Simulation summary

At the DFT-r2SCAN level, GaNiS2 (I212121) (600 K) shows a grain-interior phonon thermal conductivity parallel to a at 100 nm grain size of 1.5 W/m-K, a κL along b in a single 100 nm grain of 1.5 W/m-K and a lattice thermal conductivity κL of an individual 100 nm crystallite along the c axis of 1.4 W/m-K. At the r2SCAN+U+rVV10 level, Fe(H2PO4)2·2H2O (P21/c) (remark: without LO-TO splitting) shows a top zone-centre optical mode of 3384 cm⁻¹. At the DFT-r2SCAN level, Ca2MnN3 (P-1) (300 K) shows a lattice contribution to the thermal conductivity parallel to a of 2.9 W/m-K, a lattice thermal conductivity κl in the b direction of 4.6 W/m-K and a c-axis lattice thermal conductivity of 4.9 W/m-K. At the HSE06+SOC level, AgCd2GaSe4 (I-42m) shows an undoped electrical conductivity over relaxation time at 900 K of 0.00095 ×10¹⁸ per Ω m s. According to DFT-r2SCAN, LiNbO6Sr3 (R-3c) (remark: without LO-TO splitting) has a top zone-centre optical mode of 727 cm⁻¹. At the DFT-r2SCAN level, CrMg6S8 (Fm-3m) (300 K) shows an ω at 50% κph accumulation (100 nm grains) of 109 cm⁻¹ and an ω at 90% κph accumulation (100 nm grains) of 247 cm⁻¹. At the HSE06+SOC level, electron transport in BaSr2Te3 (P-3m1) shows a maximum power factor per unit relaxation time (PF/τ) at room temperature of 10 ×10¹⁰ W/(m K² s), a maximum power factor per unit relaxation time (PF/τ) at 600 K of 27 ×10¹⁰ W/(m K² s) and a maximum power factor per unit relaxation time (PF/τ) at 900 K of 47 ×10¹⁰ W/(m K² s). At the DFT-r2SCAN level, BaGeO4Sr (P212121) (remark: signs depend on the cell's orientation) shows a piezoelectric charge constant (d14) of -1.9 pC/N, a piezoelectric charge constant (d25) of -0.3 pC/N and a piezoelectric charge constant (d36) of 4.5 pC/N.